Calculated properties

[HSE06] HZO (Pc, No. 7), Al–W complex (Al(Zr)–W(Hf)), ordered phase of the alloy, minimum-energy defect configuration at each q (remark: not checked against measurements): defect relaxation volume for q = 0 = -8.3 Å^3
[r2SCAN] F_O in amorphous In-Ga-Zn-O (In:Ga:Zn = 1:1:2) (remark: a learned potential made the glass; not checked against measurements; a lower hop is often missed; one hop doesn't show how mobile it is; the sites that gave a value needn't be typical): σ(Ea) over sites, lowest single hop of F, q = +1 = 0.44 eV
[PBEsol on HSE06 geometries] 4H-SiC (P63mc), Si on C's site next to vanadium (V, which isn't a vacancy) on Si's site, 4H polytype, charge +2, spin 1/2, on the hexagonal site of C and the hexagonal site of Si, about Cs symmetry, nucleus: Si with 4 C at 1.86 to 1.93 Å and 1 V at 2.64 Å, 2.64 Å from the atom with the most spin: spin density integrated over the atom's Voronoi cell = 0.020 electrons
[PBEsol] (101) surface of α-cristobalite SiO2 with 4.9 Q³ silanols/nm², band of the O-C stretch of CH3 bonded to O (the 3rd highest in wavenumber of 3 such; one mode per cell) at the reacting site before the step O-Hf(OMe)3* + H2S → O-Hf(OMe)2(SH)* + MeOH (earlier: Hf(OMe)4 monomer binds at O-H and loses OMe as MeOH), simulation cell of 1.6 nm²: mean length of the bonds involved in the stretch = 1.422 Å
[rev-vdW-DF2] Nb-doped Cu(110) (one substitutional dopant, site 3.7 Å below the surface) (remark: this method missed its lab check on pure metals): formation energy of substitutional Nb on the Cu site (referenced to the elemental solids) = 1.17 eV
[ωB97M-V//ωB97X-D3(BJ)] gas-phase protolysis Co(acac)2 + (CH3)2NNH2 → Co(CH3N(CH3)NH)(acac) + Hacac, Hacac: acetylacetone (enol), acac: acetylacetonate (remark: this method missed its lab check on transition metals' reaction enthalpies; a ground state's spin is unsure): reaction enthalpy ΔHr (298 K) = 132.6 kJ/mol, reaction free energy ΔG at 100 °C and 1 bar = 122.2 kJ/mol, reaction free energy ΔG at 200 °C and 1 bar = 119.4 kJ/mol, reaction free energy ΔG at 300 °C and 1 bar = 116.6 kJ/mol, reaction free energy ΔG at 400 °C and 1 bar = 113.8 kJ/mol
[RPBE//r2SCAN+rVV10] bare AlN(10-10), neutral Ca atom on Al's site, surface supercell of 1.23 nm² (remark: r2SCAN+rVV10 missed its lab check; includes a rearrangement of the surface): E_seg(6→surface), negative = favourable = -3.32 eV, segregation energy from the 6th to the 2nd atomic layer, negative if favorable = -0.60 eV, segregation energy, 6th atomic layer → 3rd atomic layer (negative = favourable) = -0.59 eV, E_seg, 6th → 4th layer (negative if favorable) = -0.29 eV
[DD-r2SCAN] zincblende gallium(III) arsenide, vacancy–H complex (V(As)–H(i)), m = 0 μB (q = 0) and 1 μB (q = -1), metastable geometry for q = 0 and -1 (remark: one charge is never the lowest (negative U); from an extrapolated curve; such values missed their lab check): reorganisation energy λ for q = -1, starting at the q = 0 equilibrium geometry = 0.45 eV, mean number of phonons emitted (Huang–Rhys factor) on relaxing in charge state -1 from the charge 0 geometry = 34